Sc₃S₂ [#166] | SevenNet-l3i5 (machine-learned potential) | formation energy from the elements: -1.47 eV/atom
BaIrSnO6 [P312] | DFT (LDA) (remark: not the ground state) | N(E) within ~0.2 eV of EF: 0.733 states/eV per atom | spin polarization near the Fermi level: 21.34 % | largest local magnetic moment (spin contribution): 0.706 μB
ZnPbP₂ [#122] | PET-OMAD-S (machine-learned potential) | Voigt–Reuss–Hill shear modulus: 29.59 GPa | E_Hill: 76.42 GPa | elastic constant C11: 85.00 GPa | elastic constant C12: 47.97 GPa | elastic constant C13: 48.48 GPa | elastic constant C33: 89.31 GPa
Co₂FeAl [#123] | PBEsol+DMFT | max. long-lived d moment (PM state): 2.442 μB | max. instantaneous d moment: 2.683 μB
ordered Hg₀.₃₇₅Zn₀.₆₂₅S₀.₆₂₅Se₀.₃₇₅ [#156], +1.2% biaxial strain in the (0001) plane | optB88-vdW | computed energy gap: 0.00 eV
Gd₂CoIr₅Pt₄ [#71] | DFT-HSE06 (remark: doubtful: the cell isn't fully relaxed) | computed energy gap: 0.00 eV
InGaPSb [Pmm2], -1.5% uniaxial strain along [100] | DFT-r2SCAN | cell volume per atom: 26.9 Å^3/atom
ordered Mg₀.₇₅Zn₀.₂₅S₀.₅Se₀.₂₅Te₀.₂₅ [#6] | vdW-DF3-opt1 | computed energy gap: 1.99 eV